DFT results

TcBeGa₂ (space group I4/mmm) was studied in r2SCAN, where its formation energy equals -0.17 eV per atom.

KC₂N₂I (space group C2/m) was studied in r2SCAN, where its formation energy equals 0.06 eV per atom.

Li₂BaSiSe₄ (space group I4̄2m) was studied in r2SCAN, where its formation energy equals -1.43 eV per atom.

Within r2SCAN, Li₂PdH₂ (space group I4/mmm) is found to have a volume of 9.8 Å³ per atom.